Compound & Symmetry & Functional & Result \\
\hline
Cd(BF4)2 & C2/c & r2SCAN & n-type DOS effective mass 0.84 mₑ; conduction band effective density of states N$_{c}$ at room temperature 1.9e+19 cm⁻³; CB1–CB2 separation 0.87 eV; effective mass of holes 20 mₑ; density-of-states mass m$_{d}$* for holes 23 mₑ; VB effective density of states at room temperature 2.7e+21 cm⁻³ \\
La2Au3Al4Sb & P-4m2 & r2SCAN & crystal density 8.47 g/cm³ \\